First-principles data

According to PBEsol, pyrite-type GeN2 (at 10 GPa) has a static permittivity of 14.6.
At the r2SCAN level, HfNiS4Zr in Cm (+1% biaxial strain in the (001) plane) (remark: without LO-TO splitting) shows a top optical phonon of 373 cm⁻¹.
At the PBEsol level, Al4GaP3Se3 in Pmm2 shows a lowest optical phonon at the zone centre (negative if imaginary) of 47.14 cm⁻¹.
At the r2SCAN+D3(BJ) level, CSiSn in Imm2 (on the lattice of GeSiC) shows a density of states within about 0.2 eV of the Fermi level of 0.143 states/eV per atom.
At the r2SCAN level, CaSe2Y in R-3m shows a volume of 24.7 Å³ per atom.
According to PET-MAD-S 1.6 (machine-learned potential), O3PdSr in P6_3mc has a lowest optical phonon at the zone centre (negative if imaginary) of -92.81 cm⁻¹.
According to PET-OMat-S (machine-learned potential), TiW2 in Cmme has an energy of formation of 0.00 eV per atom.
According to r2SCAN, Al4N5Sc in I-4m2 has an energy of formation of -1.60 eV per atom.
According to r2SCAN+SOC, LuTiGe4 in Amm2 has a volume of 17.9 Å³ per atom.
At the PBEsol level, Rh3PdPt2O6 in C2/m shows a volume of 11.7 Å³ per atom.
At the MACE-MPA-0 (machine-learned potential) level, CaCu3B in P-6m2 shows a bulk modulus of 71 GPa.
According to PBEsol, CdMgTe4Zn2 in P-4m2 has a mean electron mass of 0.10 electron masses.
At the r2SCAN+rVV10 level, AsI4P3Te4 in P3m1 (remark: doubtful: it includes the strain energy of another functional's geometry) shows an energy of formation of -0.11 eV per atom.
According to HSE06, Fe2PdPt5 in I4/mmm (remark: not the ground state) has an energy of formation of -0.45 eV per atom.
At the TM level, ScGa2Al3 in P-4m2 shows a volume of 17.5 Å³ per atom.
According to r2SCAN, Ag2Br6PbSn in Cm has a lowest optical phonon at the zone centre (negative if imaginary) of 15.81 cm⁻¹, a mean electronic relative permittivity of 4.017 and a long-wavelength refractive index (mean over directions) of 2.004.
At the PBEsol level, Cd2MgS4Zn in Pm shows a hole mass (harmonic mean over directions) of 0.459 m_e, a shear modulus (Hill average) of 20.00 GPa, a Young's modulus (Hill average) of 54.27 GPa, a Poisson's ratio (Hill average) of 0.357 and a longitudinal speed of sound in a polycrystal of 4.713 km/s.
At the WC level, K2LiYI6 in Fm-3m shows an energy of formation of -1.68 eV per atom.
According to SCAN, GeMg2SiSr2 in P4mm (-1.5% uniaxial strain along [110]) has a volume of 25.6 Å³ per atom.
At the HSE06 level, RbAgHfF6 in P312 shows a computed smallest direct gap of 5.421 eV, a shear modulus (Hill average) of 7.38 GPa, a Young's modulus (Hill average) of 19.64 GPa, an elastic constant C11 of 39.13 GPa, an elastic constant C12 of 25.65 GPa and an elastic constant C13 of 12.46 GPa.
At the PBEsol level, AuBaH3 in R3m (remark: doubtful: two programs disagree under PBEsol) shows a static permittivity of 23.7.
According to HSE06, HgMgSe2 in I-42d has a lowest optical phonon at the zone centre (negative if imaginary) of 32.73 cm⁻¹.
According to r2SCAN, PdTe5 in Cmmm (at 1.5 GPa) has a computed band gap of 0.00 eV.
At the HSE06 level, AlAs4Ga4N in P1 shows a computed band gap of 1.44 eV.